Computed values

## Pt3MgO6 (R3, no. 146)
harmonic phonons in HSE06 (as a correction to r²SCAN's, with PBEsol+U's Born charges) results
first moment of the normalized HSE06 phonon DOS: 377 cm-1
HSE06 zero-point energy: 70.1 meV atom⁻¹
minimum phonon frequency over cell-doubling q-points from HSE06 (negative values denote imaginary frequencies): 60 cm-1
upper limit of the phonon spectrum calculated with HSE06: 663 cm-1
HSE06-calculated single-axis √⟨u²⟩ of Mg at T = 0 K: 0.052 Å
HSE06 mean force constant of Mg: 125 N/m